Computed values

Task: estimate the PBEsol result for Au substituting for W in hP12-WB2 [P63/mmc] (1 in 16).
Answer: near-Fermi-level density of states (DOS, window half-width ≈ 0.4 eV) 0.269 states/eV per atom

Task: estimate the N12 result for a zinc substitutional on iron in τ4-Al3FeSi2 [Pbcn] (25% Zn doping).
Answer: near-Fermi-level density of states (DOS, window half-width ≈ 0.4 eV) 0.310 states/eV per atom